Simulation summary

formula; symmetry; system; observed; functional; remark; result
NiPtIrHf; Pmmm, no. 47; -; -; optPBE-vdW; -; "near-Fermi-level density of states (DOS, window half-width ≈ 0.4 eV) 0.673 states/eV per atom; spin polarization near E_F -7.05 %; largest on-site spin moment 0.177 μ_B"
Pt2FeW; P4/mmm, no. 123; -; -; DFT-PBEsol; -; lowest q = 0 optical phonon frequency ν_opt (minus sign if imaginary) 93.39 cm^-1
Ga5Ir6Hf; Immm, no. 71; neutral antisite Ir on the Ga sublattice (next to 4 Ga, 2 Hf and 8 Ir), pure-element reservoirs, 24-atom supercell; -; DFT-r2SCAN; -; formation energy 2.5 eV
Ru2Si; C2/m, no. 12; neutral vacancy on the Ru sublattice (12-fold site), 36 atoms/cell; -; DFT-r2SCAN; -; "average outward displacement of the defect's nearest neighbors 0.009 Å; largest displacement of a host atom 0.112 Å"
In3Ag3Ni4; P-3m1, no. 164; neutral interstitial C, pure-element reservoirs, 30-atom supercell; -; SevenNet-0 (machine-learned potential); -; formation energy 0.0 eV
Mo2WTa; Immm, no. 71; -; -; DFT-PBEsol; -; calculated bandgap energy 0.0 eV
In3Se2S; P3m1, no. 156; neutral vacancy on the In sublattice (site 1 of 6), 36 atoms/cell; -; DFT (LDA); doubtful: the moment doesn't fit the electron count, so bands are partly filled on this k-mesh; calculated gap between the highest occupied and lowest unoccupied levels 0.000 eV
Zr2Mn2CGe2(100); I4/mmm, no. 139; 9.5 Å thick film; -; DFT-PBEsol; -; surface energy 2.1 J m-2
ZnCdLa2As2O2; P-4m2, no. 115; neutral vacancy on the As sublattice, pure-element reservoirs, 32-atom supercell; -; SevenNet-l3i5+D3(BJ) (machine-learned potential); -; formation energy 1.0 eV
PtTiSeSTe2; P1, no. 1; -; -; r2SCAN+rVV10; -; "mass density 7.136 g/cc; nearest-neighbor distance averaged over all atoms 2.490 Å; unit-cell parameter a 7.080 Å; b-axis length 7.107 Å; c lattice constant 7.297 Å; average distance from Se to its 3 nearest neighbors 2.546 Å"
PtCoGeSi; Pmc21, no. 26; Ga-on-Co substitution, 1/8 substitution; -; rev-vdW-DF2; -; near-Fermi-level density of states (DOS, window half-width ≈ 0.4 eV) 0.308 states/eV per atom
HgCdMg4Se6; P1, no. 1; -; -; DFT-PBEsol; -; volume per atom 27 Å³ per atom
Al3Sc2La; -; (110)-cut slab, ~12 Å thick, indexed on the ordered crystal's axes, outermost Al replaced by In; -; SCAN+rVV10; -; near-Fermi-level density of states (DOS, window half-width ≈ 0.2 eV) 0.664 states/eV per atom
Hg2CdS2Se; C2, no. 5; Sb-on-Se substitution, 1/4 substitution; -; MGGAC; -; "M_tot per cell 1.029 μ_B; largest on-site spin moment 0.288 μ_B"
PtSnS2Se2; Cm, no. 8; isolated sheet, 2 ML; -; HISS; doubtful; VBM depth below vacuum 5.9 eV
Zn4BeS3Te2; R3m, no. 160; -; -; r2SCAN+rVV10+SOC; -; CBM effective mass 0.19 m_e
Cd2GeSe4; I-4, no. 82; -; -; DD-r2SCANH; -; "calculated largest eigenvalue gap in the neighborhood of the Fermi level 2.212 eV; calculated gap between the highest occupied and lowest unoccupied levels 2.212 eV"
Ga3In2PSb4; R3m, no. 160; -; -; PET-OMat-S (machine-learned potential); without LO-TO splitting; highest optical phonon frequency at Γ 320 cm^-1
Mg4SrBa3; P4/mmm, no. 123; neutral vacancy on the Mg sublattice (14-fold site), 32 atoms/cell; -; r2SCAN+rVV10+SOC; -; near-Fermi-level density of states (DOS, window half-width ≈ 0.4 eV) 0.959 states/eV per atom
Zn2SeTe; R3m, no. 160; neutral vacancy on the Zn sublattice (site 2 of 8), 48 atoms/cell; undoped ZnSe0.5Te0.5 (alloy, F-43m): band gap 2.3 eV; DFT-HSE06; doubtful: the k-mesh, or the interpolation on it, may be too coarse; calculated largest eigenvalue gap in the neighborhood of the Fermi level 1.423 eV
PtRhGe2; Pmn21, no. 31; Ru-on-Rh substitution, 1/8 substitution; -; DFT-r2SCAN; -; "unit-cell parameter a 3.600 Å; b-axis length 5.565 Å; c lattice constant 6.275 Å; average distance from the impurity site to the 10 nearest atoms 2.710 Å; volumetric strain based on volume per atom -0.105 %"
AlCoMn2; F-43m, no. 216; Au-on-Co substitution, 12.5% Au doping; -; DFT-HSE06; doubtful: the moment doesn't fit the electron count, so bands are partly filled on this k-mesh; "calculated gap between the highest occupied and lowest unoccupied levels 0.000 eV; M_tot per cell 66.75 μ_B; largest on-site spin moment 3.859 μ_B"
GaIrBaO6; P312, no. 149; neutral vacancy on the O sublattice, pure-element reservoirs, 27-atom supercell; -; DFT-r2SCAN; -; formation energy 0.9 eV
IrSbTe(001); P213, no. 198; 12.8 Å thick film; -; vdW-DF-cx; doubtful: it includes the strain energy of another functional's geometry; surface energy 1.3 J m-2
Nb2Na2Se3S(11-20); P3m1, no. 156; 8.7 Å thick film; -; HISS; -; VBM depth below vacuum 4.9 eV
Ni2Si(010); Pmmn, no. 59; 5.6 Å thick film; Ni2Si (Pnma): work function 4.9 eV; DFT-HSE06; -; electron work function 4.9 eV
Au2YLaGe2; Imm2, no. 44; -; -; PET-OMAD-S (machine-learned potential); -; volume per atom 22 Å³ per atom
HgCd2BeTe4; Pmm2, no. 25; -; -; DFT-r2SCAN; -; "unit-cell parameter a 4.446 Å; b-axis length 8.931 Å; c lattice constant 6.395 Å"
orthorhombic ZnSiN2; Pna21, no. 33; Se-on-Si substitution, 1/8 substitution; -; DFT-r2SCAN; -; "calculated largest eigenvalue gap in the neighborhood of the Fermi level 1.950 eV; calculated gap between the highest occupied and lowest unoccupied levels 1.950 eV"
PdCo4Sc5; P4/mmm, no. 123; -; -; MACE-MPA-0 (machine-learned potential); -; "C44 44.71 GPa; VRH Poisson's ratio 0.310; aggregate compressional wave velocity V_P 5.609 km s⁻¹; transverse elastic wave velocity in the polycrystal 2.943 km s⁻¹; θ_D from the mean sound velocity 390.6 K"
Mg5Al9; R-3m; neutral Mg interstitial, 56-atom cell, Mg-rich; -; DFT (LDA); doubtful: it includes the strain energy of another functional's geometry; formation energy 0.6 eV
MnYSiN; -; (100)-cut slab, ~7 Å thick, indexed on the ordered crystal's axes, outermost Mn replaced by Fe; -; DFT-HSE06; -; net magnetization 0.5 Bohr magnetons per atom